Relaxed structures from a DFT study of the reaction Si2H6* + Br* → SiH3SiH2* + HBr* on Si-terminated tetragonal MoSi2(112) precovered with 6.5 Br per nm²

They can include metastable forms and reference structures, such as a clean host or a free molecule. Learned potentials proposed many of the starting structures, and made any amorphous part.

A slab (Br8Mo24Si60), relaxed in rev-vdW-DF2 with the first 48 atoms held:
92
Lattice="12.8556 0 0 -3.222 9.6417 0 0 0 27.5" pbc="T T F"
Si 3.178 3.18 6
Si 9.606 3.18 6
Si -0.039 6.394 6
Si 6.389 6.394 6
Si 3.172 9.608 6
Si 9.6 9.608 6
Si 5.609 2.397 6.673
Si 12.036 2.397 6.673
Si 2.392 5.611 6.673
Si 8.82 5.611 6.673
Si -0.825 8.825 6.673
Si 5.603 8.825 6.673
Mo 1.581 1.583 7.321
Mo 8.009 1.583 7.321
Mo 4.793 4.797 7.321
Mo 11.22 4.797 7.321
Mo 1.576 8.011 7.321
Mo 8.004 8.011 7.321
Si 3.982 0.769 7.968
Si 10.41 0.769 7.968
Si 0.765 3.983 7.968
Si 7.193 3.983 7.968
Si 3.977 7.197 7.968
Si 10.404 7.197 7.968
Si 3.196 3.199 8.641
Si 9.624 3.199 8.641
Si -0.02 6.413 8.641
Si 6.407 6.413 8.641
Si 3.191 9.627 8.641
Si 9.619 9.627 8.641
Mo 5.597 2.385 9.289
Mo 12.024 2.385 9.289
Mo 2.38 5.599 9.289
Mo 8.808 5.599 9.289
Mo -0.836 8.813 9.289
Mo 5.591 8.813 9.289
Si 1.57 1.571 9.937
Si 7.997 1.571 9.937
Si 4.781 4.785 9.937
Si 11.209 4.785 9.937
Si 1.564 7.999 9.937
Si 7.992 7.999 9.937
Si 4 0.787 10.609
Si 10.428 0.787 10.609
Si 0.784 4.001 10.609
Si 7.212 4.001 10.609
Si 3.995 7.215 10.609
Si 10.423 7.215 10.609
Mo 9.604 3.202 11.244
Mo 3.207 3.206 11.259
Mo -0.034 6.402 11.258
Mo 6.388 6.396 11.267
Mo 3.213 9.608 11.267
Mo 9.618 9.604 11.254
Si 2.389 5.644 11.822
Si 5.615 2.397 11.871
Si 12.011 2.402 11.875
Si 8.758 5.655 11.867
Si -0.826 8.812 11.862
Si 5.621 8.829 11.872
Si 8.064 1.611 12.625
Si -1.493 4.743 12.598
Si 1.581 1.555 12.722
Si 4.811 4.751 12.708
Si 1.578 7.99 12.773
Si 8.033 8.007 12.767
Mo 4.011 0.766 13.097
Mo 0.829 3.993 13.121
Mo 10.464 0.816 13.152
Mo 4.008 7.234 13.236
Mo -2.385 7.258 13.219
Mo 7.216 3.946 13.279
Si 0.031 6.335 13.847
Si 6.375 6.481 13.828
Si 3.24 9.575 13.813
Si 9.645 9.579 13.824
Si 3.247 3.021 13.852
Si 9.51 4.897 14.003
Si 2.662 5.282 14.232
Si 5.801 2.11 14.496
Si -0.464 2.236 14.462
Si 9.34 2.617 14.53
Si -0.504 8.717 14.452
Si 5.99 8.769 14.508
Br 6.6 5.076 15.704
Br 9.853 6.448 15.765
Br 3.27 6.644 15.983
Br 5.427 2.001 16.737
Br -0.163 2.221 16.71
Br -0.513 8.771 16.719
Br 9.038 2.619 16.776
Br 6.063 8.623 16.769
